Computed values

DFT-LDA gives a (11-20)-oriented surface of hexagonal Sc4GaAlN2 (P-6m2) (d_slab = 8.0 Å) a computed band gap of 0.0 eV.
DFT (PBEsol) gives V_O^× in cubic La3ZrO (Pm-3m) (40 atoms per supercell, pure elements as reference) a defect formation energy of 6.8 eV.
MACE-MPA-0 (machine-learned potential) predicts that As_Se (site 1 of 3) in rhombohedral Zn7S4Se3 (R3m) (1 out of 9) has a substitution energy E_sub of 1.6 eV.
r2SCAN+D3(BJ) gives a sheet of ZrSnS2Se2 (C2/m) (3 layers) an EA of 6.2 eV.
DFT-LDA gives Rh2Sn3Pb (Fmm2) a computed band gap of 0.0 eV.
HSE06 hybrid DFT predicts that a (0 0 1)-oriented surface of monoclinic RbO3 (P2_1/c) (d_slab = 7.4 Å) has a computed band gap of 1.4 eV.
rMS-RPBEl gives Ti2CoNi3Al10 (Amm2) a computed band gap of 0.0 eV.
DFT (PBEsol) predicts that a (11-20)-oriented surface of rhombohedral NiGeO3 (R-3) (d_slab = 7.4 Å) has a total magnetic moment per atom of 0.4 μB per atom.
r2SCAN meta-GGA predicts that tetragonal Pb2SnSTe2 (I4/mmm) has an average volume per atom of 32 Å^3/atom.
HISS predicts that Cd substituting for Zn in ZnGeO3 (Pnma) (1 in 8) has a computed largest energy gap near the Fermi level of 4.902 eV and a computed highest occupied to lowest unoccupied eigenvalue gap of 4.902 eV.
SG4 predicts that Ba_Sr in orthorhombic SrMgInAl2 (Imm2) (1 out of 9) (remark: doubtful: it includes the strain energy of another functional's geometry) has a substitution energy E_sub of -0.1 eV.
TASK gives Ba2CN2Br2 (C2/m) (remark: doubtful) a hole effective mass (harmonic mean over directions) of 3.332 m₀.